First-principles data

At the HSE06 on r²SCAN geometries level, an O atom (of a hydroxyl; neighbours Zn at 1.91 Å (which has 4 O), Zn at 1.96 Å (4 O); H at 0.984 Å; 0.98 Å from the defect) at interstitial H (charge +1; as a hydroxyl; nearest metals Zn at 2.3 Å, Zn at 2.4 Å, Ga at 2.5 Å, Zn at 2.8 Å and Zn at 3.0 Å) in amorphous gallium zinc oxide with an atomic Ga:Zn ratio of 1:2 (remark: such values missed their lab check; a learned potential made the glass) shows a C_Q (e²qQ/h) of ¹⁷O of 7.07 MHz and a quadrupole asymmetry parameter η of 0.34.
According to HSE06 on r²SCAN geometries, an O atom (bonded to 1 In and 3 Zn; 3.54 Å from the defect) at an O vacancy holding one H (charge -1; as H on metal; the missing O was bonded to 1 In and 3 Zn; nearest metals In at 1.5 Å, Zn at 1.8 Å, Zn at 1.9 Å, Zn at 2.2 Å and In at 3.3 Å) in amorphous indium zinc oxide with an atomic In:Zn ratio of 1:3 (remark: such values missed their lab check; a learned potential made the glass; it may ionize in a larger cell; metals trap two of the electrons, and in HSE06 such forms are almost never as stable as charge +1) has a C_Q (e²qQ/h) of ¹⁷O of -1.63 MHz.
At the DFT-r2SCAN level, an O atom (bonded to 4 In; 2.98 Å from the defect) at interstitial H (charge +1; as a hydroxyl; nearest metals Ga at 2.5 Å, In at 2.6 Å, In at 2.9 Å, In at 3.0 Å and In at 3.1 Å) in amorphous indium gallium oxide with an atomic In:Ga ratio of 3:1 (remark: such values missed their lab check; a learned potential made the glass) shows a C_Q (e²qQ/h) of ¹⁷O of -2.09 MHz and a quadrupole asymmetry parameter η of 0.62.
According to HSE06 on r²SCAN geometries, an O atom (bonded to 4 Zn; 2.00 Å from the defect) at interstitial H (charge -1; as a hydroxyl; nearest metals Zn at 2.2 Å, In at 2.5 Å, Zn at 2.5 Å, Zn at 2.6 Å and Zn at 2.7 Å) in amorphous indium zinc oxide with an atomic In:Zn ratio of 1:2 (remark: such values missed their lab check; a learned potential made the glass; it may ionize in a larger cell; metals trap two of the electrons, and in HSE06 such forms are almost never as stable as charge +1; includes a lasting rearrangement of the glass) has a C_Q (e²qQ/h) of ¹⁷O of -3.17 MHz.
According to DFT-r2SCAN, an O atom (bonded to 4 Zn; 3.37 Å from the defect) at an O vacancy (charge +2; the missing O was bonded to 4 Zn; nearest metals Zn at 2.1 Å, Zn at 2.4 Å, Zn at 2.5 Å, Zn at 2.5 Å and Zn at 3.0 Å) in amorphous gallium zinc oxide with an atomic Ga:Zn ratio of 1:5 (remark: such values missed their lab check; a learned potential made the glass) has a C_Q (e²qQ/h) of ¹⁷O of 1.49 MHz and a quadrupole asymmetry parameter η of 0.14.
According to LAK on r²SCAN geometries, an O atom (bonded to 3 Ga; 2.64 Å from the defect) at an O vacancy holding one H (charge +1; as H on metal; the missing O was bonded to 2 Ga and 1 Zn; nearest metals Ga at 1.8 Å, Zn at 2.0 Å, Ga at 3.1 Å, Ga at 3.5 Å and Zn at 3.6 Å) in amorphous gallium zinc oxide with an atomic Ga:Zn ratio of 1:1 (remark: such values missed their lab check; a learned potential made the glass) has a C_Q (e²qQ/h) of ¹⁷O of 3.90 MHz.
According to HSE06 on r²SCAN geometries, an O atom (bonded to 2 In and 2 Zn; 2.63 Å from the defect) at an O vacancy (charge +2; the missing O was bonded to 2 In and 2 Zn; nearest metals In at 2.2 Å, Zn at 2.2 Å, In at 2.4 Å, Zn at 2.5 Å and Zn at 3.2 Å) in amorphous indium zinc oxide with an atomic In:Zn ratio of 1:5 (remark: such values missed their lab check; a learned potential made the glass; the structure isn't a minimum in HSE06) has a C_Q (e²qQ/h) of ¹⁷O of 2.82 MHz.
According to HSE06 on r²SCAN geometries, an O atom (bonded to 1 In, 1 Ga and 2 Zn; to 1 In and 2 Zn without the defect; 3.92 Å from the defect) at an O vacancy holding one H (charge -1; as H on metal; the missing O was bonded to 1 Ga and 3 Zn; nearest metals Zn at 1.7 Å, Ga at 2.1 Å, Zn at 2.5 Å, Zn at 2.8 Å and In at 2.8 Å) in amorphous In-Ga-Zn-O (In:Ga:Zn = 2:1:2) (remark: such values missed their lab check; a learned potential made the glass; it may ionize in a larger cell; metals trap two of the electrons, and in HSE06 such forms are almost never as stable as charge +1) has a C_Q (e²qQ/h) of ¹⁷O of 1.84 MHz.
According to LAK on r²SCAN geometries, an O atom (bonded to 3 In; 3.88 Å from the defect) at an O vacancy holding one H (charge -1; as H on metal; the missing O was bonded to 4 In; nearest metals In at 1.7 Å, In at 1.9 Å, In at 2.6 Å, In at 2.6 Å and In at 4.0 Å) in amorphous In-Ga-Zn-O (In:Ga:Zn = 10:1:1) (remark: such values missed their lab check; a learned potential made the glass; it may ionize in a larger cell; metals trap two of the electrons, and in HSE06 such forms are almost never as stable as charge +1) has a C_Q (e²qQ/h) of ¹⁷O of 3.40 MHz.
According to HSE06 on r²SCAN geometries, an O atom (bonded to 2 In and 1 Zn; 3.55 Å from the defect) at interstitial H (charge -1; as a hydroxyl; nearest metals Zn at 2.5 Å, Zn at 2.6 Å, Ga at 2.6 Å, Zn at 2.7 Å and Zn at 3.0 Å) in amorphous In-Ga-Zn-O (In:Ga:Zn = 5:1:6) (remark: such values missed their lab check; a learned potential made the glass; it may ionize in a larger cell; metals trap two of the electrons, and in HSE06 such forms are almost never as stable as charge +1; includes a lasting rearrangement of the glass) has a C_Q (e²qQ/h) of ¹⁷O of 5.05 MHz.
At the LAK on r²SCAN geometries level, an O atom (bonded to 2 In and 1 Ga; to 3 In and 1 Ga without the defect; 2.47 Å from the defect) at an O vacancy holding one H (charge -1; as H on metal; the missing O was bonded to 1 In and 2 Ga; nearest metals Ga at 1.6 Å, In at 1.7 Å, Ga at 2.1 Å, In at 3.5 Å and In at 3.6 Å) in amorphous In-Ga-Zn-O (In:Ga:Zn = 4:1:1) (remark: such values missed their lab check; a learned potential made the glass; it may ionize in a larger cell; metals trap two of the electrons, and in HSE06 such forms are almost never as stable as charge +1) shows a C_Q (e²qQ/h) of ¹⁷O of 3.51 MHz.
At the DFT-r2SCAN level, an O atom (of a hydroxyl; neighbours Ga at 1.99 Å (which has 5 O), Ga at 2.01 Å (5 O); H at 0.966 Å; 0.97 Å from the defect) at interstitial H (charge -1; as a hydroxyl; nearest metals Ga at 2.5 Å, Ga at 2.5 Å, Ga at 2.6 Å, Ga at 3.0 Å and Ga at 3.1 Å) in amorphous gallium zinc oxide with an atomic Ga:Zn ratio of 2:1 (remark: such values missed their lab check; a learned potential made the glass; metals trap two of the electrons; includes a lasting rearrangement of the glass) shows a C_Q (e²qQ/h) of ¹⁷O of -7.09 MHz and a quadrupole asymmetry parameter η of 0.38.
According to LAK on r²SCAN geometries, an O atom (bonded to 2 In and 2 Zn; 2.59 Å from the defect) at an O vacancy (charge 0; the missing O was bonded to 2 In and 2 Zn; nearest metals In at 1.6 Å, In at 1.8 Å, Zn at 2.3 Å, Zn at 2.5 Å and Zn at 3.2 Å) in amorphous In-Ga-Zn-O (In:Ga:Zn = 3:1:1) (remark: such values missed their lab check; a learned potential made the glass; includes a lasting rearrangement of the glass) has a C_Q (e²qQ/h) of ¹⁷O of -1.87 MHz.
According to DFT-r2SCAN, an O atom (bonded to 3 Ga; 2.84 Å from the defect) at an O vacancy holding two H (charge 0; as two H on metals; the missing O was bonded to 1 In and 2 Ga; nearest metals Ga at 1.6 Å, Ga at 2.1 Å, In at 2.4 Å, Ga at 3.2 Å and Ga at 3.6 Å) in amorphous In-Ga oxide (In:Ga = 1:5) (remark: such values missed their lab check; a learned potential made the glass) has a C_Q (e²qQ/h) of ¹⁷O of 5.51 MHz and a quadrupole asymmetry parameter η of 0.13.
According to DFT-r2SCAN, an O atom (bonded to 2 In and 2 Zn at 1.99 to 2.20 Å) in amorphous indium zinc oxide with an atomic In:Zn ratio of 1:1 (defect-free, melt-quenched sample 5) (remark: such values missed their lab check; a learned potential made the glass) has a C_Q (e²qQ/h) of ¹⁷O of -3.29 MHz and a quadrupole asymmetry parameter η of 0.32.
According to LAK on r²SCAN geometries, an O atom (bonded to 1 In and 2 Ga; 2.91 Å from the defect) at an O vacancy with one H 2.1 Å away (charge -1; as H on metal; the missing O was bonded to 3 Ga; the metals nearest to the vacant site are Ga at 1.7 Å, In at 1.7 Å, Ga at 2.7 Å, Ga at 3.3 Å and Ga at 3.4 Å) in amorphous In-Ga oxide (In:Ga = 1:1) (remark: such values missed their lab check; a learned potential made the glass; metals trap two of the electrons, and in HSE06 such forms are almost never as stable as charge +1; includes a lasting rearrangement of the glass) has a C_Q (e²qQ/h) of ¹⁷O of 5.22 MHz.